a photodiode's simulation (drift-diffusion, with HSE06's gap and carriers and r²SCAN's spectrum) predicts that AlHg2AgSe4 (space group I-42m) has a photodiode bandwidth of 12.13 GHz, a bandwidth-efficiency product of 11.09 GHz, a saturation current density of 3236.1 A/cm² and a quantum efficiency at 940 nm of 91 %.

a photodiode's simulation (drift-diffusion, with HSE06's gap and AMSET on r²SCAN's bands) gives BaGeTeO6 (space group P-6c2) (remark: for evenly absorbed light, since the calculation absorbs none) a photodiode bandwidth of 0.40 GHz and a saturation current density of 82.7 A/cm².

a photodiode's simulation (drift-diffusion, with HSE06's gap and AMSET on r²SCAN's bands) predicts that AlAg2BS4 (space group I-4) has a photodiode bandwidth of 2.59 GHz, a bandwidth-efficiency product of 1.96 GHz, a saturation current density of 458.3 A/cm² and a quantum efficiency at 355 nm of 75 %.

a photodiode's simulation (drift-diffusion from r²SCAN and HSE06, with an input set by hand) predicts that GeSi7 (space group P-43m) (wavelength: 940, thickness: 800, diameter: 10, bias: 2.8, gap: HSE06, bands: hse06, shift: 0.29) (remark: with an input set by hand) has a photodiode bandwidth of 94.23 GHz, a quantum efficiency at 940 nm of 7 %, a bandwidth-efficiency product of 6.57 GHz and a saturation current density of 43490.7 A/cm².

a photodiode's simulation (drift-diffusion, with HSE06's gap and AMSET on r²SCAN's bands) predicts that β-VNaO3 (space group Pnma) (remark: for evenly absorbed light, since the calculation absorbs none) has a photodiode bandwidth of 0.16 GHz and a saturation current density of 59.7 A/cm².

a photodiode's simulation (drift-diffusion, with HSE06's gap and AMSET on r²SCAN's bands) predicts that CrVO4-type VInO4 (wavelength: 190, thickness: 2000, diameter: 50, bias: 3, gap: HSE06, bands: semilocal) has a photodiode bandwidth of 0.64 GHz, a quantum efficiency at 190 nm of 100 %, a bandwidth-efficiency product of 0.64 GHz and a saturation current density of 39.3 A/cm².

a photodiode's simulation (drift-diffusion, with HSE06's gap and AMSET on r²SCAN's bands) predicts that ZrHg3S2Cl6 (space group P21/c) has a photodiode bandwidth of 0.70 GHz, a bandwidth-efficiency product of 0.70 GHz, a saturation current density of 97.3 A/cm² and a quantum efficiency at 266 nm of 100 %.

a photodiode's simulation (drift-diffusion, with HSE06's gap and carriers and r²SCAN+rVV10's spectrum) predicts that Sn3SrSe4 (space group Pm) has a photodiode bandwidth of 6.26 GHz, a bandwidth-efficiency product of 6.20 GHz, a saturation current density of 1332.3 A/cm² and a quantum efficiency at 980 nm of 99 %.

a photodiode's simulation (drift-diffusion, with HSE06's gap and AMSET on r²SCAN's bands) gives beta-Bi2O3 a photodiode bandwidth of 2.47 GHz, a bandwidth-efficiency product of 2.47 GHz, a saturation current density of 534.6 A/cm² and a quantum efficiency at 355 nm of 100 %.

a photodiode's simulation (drift-diffusion, with HSE06's gap and AMSET on r²SCAN's bands) gives Bi2S3 (space group Pnma) a photodiode bandwidth of 1.25 GHz, a bandwidth-efficiency product of 1.25 GHz, a saturation current density of 432.3 A/cm² and a quantum efficiency at 670 nm of 100 %.

a photodiode's simulation (drift-diffusion, with HSE06's gap and AMSET on r²SCAN's bands) predicts that Cd2NaBO4 (space group I-42m) has a photodiode bandwidth of 2.91 GHz, a bandwidth-efficiency product of 2.91 GHz, a saturation current density of 213.2 A/cm² and a quantum efficiency at 355 nm of 100 %.

a photodiode's simulation (drift-diffusion, with HSE06's gap and AMSET on r²SCAN's bands) predicts that AlInSeS2 (space group Cc) (wavelength: 193, thickness: 2000, diameter: 80, bias: 5, gap: HSE06, bands: semilocal) has a photodiode bandwidth of 3.84 GHz, a quantum efficiency at 193 nm of 100 %, a bandwidth-efficiency product of 3.84 GHz and a saturation current density of 218.7 A/cm².